Calculated properties

1. P, 2D slab: HSEsol ionization potential 5.3 eV
2. MoSe2, 2D slab, +0.5% in-plane biaxial strain: PBE ionization potential 5.3 eV
3. GaTe, 2D slab: PBE ionization potential 5.3 eV
4. Hf2TiS6, 2D slab: LDA ionization potential 6.2 eV
5. MoSSe, sheet: PBE (remark: doubtful) ionization potential 5.7 eV
6. Mo3S4Se2, 2D slab: r²SCAN (remark: doubtful) ionization potential 6.2 eV
7. GeSb2S2Te2, 2D slab, -1.6% in-plane biaxial strain: r²SCAN (remark: doubtful) ionization potential 6.3 eV
8. GeSb2SeTe3, 2D slab: PBEsol (remark: doubtful) ionization potential 5.7 eV